Calculated properties

With r2SCAN, we obtain for a neutral La interstitial in LaPdBi2 (C2/m) (32-atom cell, from the pure elements) a defect formation enthalpy ΔHf of -0.01 eV.
With PBEsol, we obtain for Sn substituting for As (4-fold site) in Ba3PAs (Cmmm) (1 in 6) (remark: doubtful: it relaxed to a cell whose proportions differ from the given one's by over 8%) a calculated occupied-unoccupied gap of 0.000 eV.